First-principles data

a-SiO₂ with 2.1 OSiMe3 nm⁻² and 2.1 OH nm⁻², recoil ejection of Si(CH3)3 from the surface, 1.45 nm² cell, 0 K, one simulation of a 11.59 eV kick along the outward normal to the whole Si(CH₃)₃ unit, which is anchored by 1 Si-O bond and whose Si sits 2.09 Å below the top atom; r2SCAN molecular dynamics (remark: a learned potential made the glass); restoring force on the Si(CH₃)₃ group at t = 104.8 fs: 0.92 eV/Å; restoring force on the Si(CH₃)₃ group at t = 133.3 fs: 0.21 eV/Å